Simulation summary

crystal & space group & system & functional & remark & C_Q(³³S) [MHz] & spin-up minus spin-down electron count in the atom's Voronoi cell [electrons] \\
\hline
wurtzite AlN & P63mc & B on Al's site next to S on N's site, charge 0, spin 1/2, about Cs symmetry, nucleus: S with 3 Al at 2.18 to 2.21 Å, part of the defect, 2.52 Å from the atom with the most spin & r2SCAN on HSE06 geometries & this charge is never the stable one & 6.36 & 0.014 \\